First-principles data

Zn8Nb3Hf (P3m1) / r²SCAN / average Bader charge of Hf 1.27 e / average Bader charge of Nb 0.63 e / average Bader charge of Zn -0.39 e
YAsO (Imm2) / r²SCAN / ρλ along the worst axis 229 ×10⁻¹⁶ Ω m²
Sr4CaMg (C2/c) / r²SCAN / formation enthalpy 0.04 eV atom⁻¹
Ga3AuSc3 (Imm2) / r²SCAN / average Bader charge of Sc 1.47 e / average Bader charge of Au -1.50 e / average Bader charge of Ga -0.97 e
Hf8C2N3 (C2/m) / r²SCAN / ωp 2.98 eV / vF,rms 3.68 ×10⁵ m/s / ρ0λ product 21.7 ×10⁻¹⁶ Ω m² / min. plasma freq. 2.62 eV / maximum plasma energy ħω_p 3.41 eV / figure of merit ρλ along the optimal transport axis 16.6 ×10⁻¹⁶ Ω m²
NiPrGe (Pnma) / r²SCAN / Ge 4p orbital occupancy per atom 3.0 / mean energy of the filled germanium 4p states measured from the Fermi level -2.43 eV
C28H32MnN10O8 (P-1) / r²SCAN+rVV10 / n-type DOS effective mass 10 mₑ / effective density of states in the conduction band at room temperature 7.9e+20 per cm³ / energy separation to the next conduction band of the same spin 0.01 eV / absolute energy difference between the majority- and minority-spin conduction band edges 0.01 eV / hole DOS mass mdh 12 mₑ / effective density of states for holes at room temperature 1.1e+21 per cm³
Ga3Co4Ti2 (P-3m1) / r²SCAN / total magnetic moment per atom 0.54 μ_B/atom
CdSb2F8 (C2/m) / HSE / calculated minimum vertical gap between the valence and conduction bands 5.53 eV / calculated Eg^SOC 5.42 eV / calculated direct gap Eg,dir with spin-orbit coupling included 5.50 eV
OsY2LiO6 (P2_1/c) / r²SCAN / max. atomic-sphere spin moment ms 1.35 μ_B / stabilization energy of the best altermagnetic state over the best competing magnetic state -0.4 meV per magnetic atom
Cu2EuPbF8 (I422) / r²SCAN / magnetisation μ0M 0.34 T / spin polarization at the Fermi level 100 %
CuMgSe2O6 (C2/m) / r²SCAN / bulk modulus 59 GPa
Sr2InGaN (P21/m) / r²SCAN+rVV10 / free-carrier plasma energy without interband screening 3.35 eV / minimum unscreened plasma energy over polarizations 0.78 eV / lowest plasmon energy ħω_pl 9.53 eV / percentage of solar radiation absorbed by an opaque slab 57 % / VLT (10 nm film) 43 % / width of the hyperbolic region 0.95 eV
Cs3HTe (Pm-3m) / r²SCAN+rVV10 / shortest Cs–H bond length 2.91 Å / shortest Cs–Te bond length 4.11 Å
Nb14TaGe (P4/mmm) / r²SCAN / DOS at EF 1.20 per eV per atom
Cu2MgYGe2 (P-3m1) / r²SCAN / shortest Cu–Ge bond length 2.43 Å / shortest Mg–Cu bond length 2.73 Å / shortest Y–Ge bond length 2.99 Å
Ga3Sc (R-3m) / r²SCAN / absorption cross section per unit volume of a small sphere in water from 400 to 700 nm 9.7 μm²/μm³ / absorption cross section per unit volume of a small sphere in water from 700 to 1350 nm 3.0 μm²/μm³
AlRu2As (P4/mmm) / r²SCAN / free-carrier plasma energy without interband screening 5.66 eV / minimum unscreened plasma energy over polarizations 5.56 eV / lowest plasmon energy ħω_pl 23.02 eV / percentage of solar radiation absorbed by an opaque slab 45 % / VLT (10 nm film) 20 % / width of the hyperbolic region 0.00 eV
Sn6Ni5Mg4 (R3m) / r²SCAN / absorption cross section per unit volume of a small sphere in water from 400 to 700 nm 21 μm²/μm³ / absorption cross section per unit volume of a small sphere in water from 700 to 1350 nm 7.0 μm²/μm³
RuCo5 (Amm2) / r²SCAN / mean Bader atomic volume of cobalt 10.7 Å³ / mean Bader atomic volume of ruthenium 14.2 Å³
PaCs2Br6 (Fm-3m) / r²SCAN+rVV10 / total magnetic moment per atom 0.11 μ_B/atom
Sn4Cu3MgCa2 (P-4m2) / r²SCAN / calculated Eg^SOC 0.00 eV
Ru6NbHf5 (Immm) / r²SCAN / ρλ along the worst axis 20.0 ×10⁻¹⁶ Ω m²
NaCaUBr6 (P-31c) / r²SCAN+U shifted to the HSE06 gap / index of refraction at 589 nm for light polarized perpendicular to the c-axis 1.85 / c-axis refractive index at 589 nm 1.82
CsSnH (P21/m) / r²SCAN+rVV10 / mean Bader atomic volume of cesium 43.1 Å³ / mean Bader atomic volume of tin 43.8 Å³ / mean Bader atomic volume of hydrogen 11.3 Å³
ZnMgCa (P4/nmm) / r²SCAN / mean Bader atomic volume of calcium 17.1 Å³ / mean Bader atomic volume of magnesium 10.5 Å³ / mean Bader atomic volume of zinc 46.8 Å³
AuRhMgSc (F-43m) / r²SCAN / ωp 6.72 eV / vF,rms 7.25 ×10⁵ m/s / ρ0λ product 8.30 ×10⁻¹⁶ Ω m²
YMg14Zr (P-6m2) / r²SCAN / ρλ along the worst axis 22.9 ×10⁻¹⁶ Ω m² / current spin polarization -9 %
Ta4Rh5In (P4/mmm) / r²SCAN / ε′(633 nm) 3.9 / dielectric loss factor ε″ at 633 nm wavelength 28
C28H24CoN4O10 (P-1) / r²SCAN+rVV10 / electron band mass 4.60 mₑ
Pt4La2Si3Sb (P-4m2) / r²SCAN / electronic density of states N(EF) with SO coupling 0.52 per eV per atom
Co2HfSc2 (C2/c) / r²SCAN / DOS at EF 0.74 per eV per atom